PBEsol ΔSCF on r2SCAN+rVV10 geometries predicts that an O atom (in CO; bonded to C) of reacted COS (split into CO (on Ni) and S (on Al and Ni)) on clean NiAl(110) surface (surface concentration Γ = 1.08 nm⁻²) (remark: not checked against measurements; other products may be lower) has an O 1s binding energy plus the adsorbate-free surface's work function minus the 1s binding energy of O bonded to C in gaseous COS of -3.17 eV.

RPBE//rev-vdW-DF2 predicts that the reaction MoO2F2(g) + 8/3 BH3(g) → Mo(s) + 2/3 BF3(g) + 2 BH2OH(g) + H2(g) (remark: this method missed its lab check, putting depositions too far uphill) has a ΔE_el for the reaction of -4.42 eV, a ΔG_rxn (200 °C, each gas at 1 bar) of -4.05 eV, a ΔG_rxn (300 °C, each gas at 1 bar) of -4.02 eV and a ΔG_rxn (400 °C, each gas at 1 bar) of -3.99 eV.

HSE06 gives a complex of Ge replacing Al and a vacant Al site (GeAl–VAl) in alpha-alumina [R-3c, no. 167] (charge -1, spin 1/2, about C1 symmetry, nucleus: Ge with 6 O at 1.84 to 1.95 Å, part of the defect, 5.46 Å from the atom with the most spin) (remark: the isotropic part lacks core polarization) an a_iso(⁷³Ge) of 0.14 MHz and a b(⁷³Ge) (hyperfine tensor with A∥ = a + 2b) of -0.02 MHz.

LAK on r2SCAN geometries predicts that Si (Fd-3m) substitutionally doped with 1.5×10²¹ cm⁻³ Tl (3.12 at.%) (periodically doped with neutral impurities, r2SCAN cell parameters from before doping, excluding SOC) (remark: the same calculation in HSE06 missed its lab check) has a computed bandgap shift upon doping, measured between the host-like band edges of -0.305 eV.

ωB97M-V//PBE0-D3(BJ) gives the gas-phase reaction Ti(SMe)4 → Ti(SMe)3 + SMe (remark: not checked against measurements; unsure, as CCSD(T) disagrees) a ΔH_diss(298 K) of the bond of 265.0 kJ mol⁻¹, a reaction Gibbs energy, Δ_rG, at T = 298 K and p = 1 bar of 217 kJ mol⁻¹, a reaction Gibbs energy, Δ_rG, at T = 500 K and p = 1 bar of 182 kJ mol⁻¹ and a reaction Gibbs energy, Δ_rG, at T = 700 K and p = 1 bar of 146 kJ mol⁻¹.

r2SCAN on PBEsol geometries predicts that antisite disorder in YAl2 [Fd-3m, no. 227] (S_LRO = 0.01, versus 1 for the ordered crystal and 0 for random site occupancy) (remark: the lattice partly rebuilt itself on relaxing; a cell changed shape, which a film might not allow) has an approximate Y share of the projected DOS at the Fermi level of 80 % and an approximate Al share of the projected DOS at the Fermi level of 20 %.

LAK on r2SCAN geometries gives an O atom (bonded to 3 In and 1 Zn; 2.78 Å from the defect) at an O vacancy holding one H (charge +1; as H on metal; the missing O was bonded to 3 In and 1 Zn; nearest metals In at 2.0 Å, In at 2.4 Å, In at 2.5 Å, Zn at 2.9 Å and In at 3.4 Å) in amorphous In-Ga-Zn oxide (In:Ga:Zn = 5:1:3) (remark: such values missed their lab check; a learned potential made the glass; the structure isn't a minimum in HSE06) a C_Q (e²qQ/h) of ¹⁷O of 3.22 MHz.

ωB97M-V//r2SCAN+rVV10 gives aniline adsorbed on bare β-Ga2O3(010) (associative (non-dissociative) adsorption at 0.73 nm⁻²) (remark: the surface is metastable, as it has a lower form) a binding energy to the surface (negative if bound) of -2.34 eV.